| Crystal | System | Method | Remark | Adsorption energy before reaction (negative if bound) [eV] | Reaction energy relative to the separated reactants [eV] |
|---|---|---|---|---|---|
| H-terminated Si(110) except at the reaction site | reaction SiH2Cl2(g) → SiHCl2* + H* (dissociative adsorption) at two top atoms that surface each other across a trough (bare Si and bare Si), 1.25 nm² supercell | RPBE//r2SCAN+rVV10 | not checked against measurements | 0.22 | -1.66 |